DFT results

r²SCAN+rVV10 run on Fm-3m Ag(110) on R-3c AlF3(11-20), fit 2 finished: shortest film–substrate distance = 2.72 angstrom, interface dipole potential step ΔV = -0.0754 eV
r²SCAN+rVV10 run on Y2C(0001)/MgAl2Se4(0001) interface finished: shortest film–substrate distance = 2.88 angstrom, interface dipole potential step ΔV = 0.0277 eV